Computed values

| Formula | Space group | System | Functional | Result |
|---|---|---|---|---|
| SnGeSi | Imm2 | (100) facet, 6.2 Å layer with hydrogen surface passivation | GGA-PBEsol | theoretical smallest direct gap 0.905 eV |
| InYAl2N4 | P-42m | C_N, 6.25% C substitution | GGA-PBEsol | net spin moment of the cell 1 μB; largest spin moment on one atom 0.444 μB |
| InCl | Cmcm | V_In⁰, 24-atom simulation cell, In-rich chemical potentials | PET-OMat-S (machine-learned potential) | formation energy 0.65 eV |
| Pd5PtGe3 | Amm2 | (010) facet, 5.8 Å thick | GGA-PBEsol | mean distance to the nearest neighbour 2.471 Å; distance between the film's outermost nuclei 4.196 Å; shortest distance between two atoms 2.452 Å |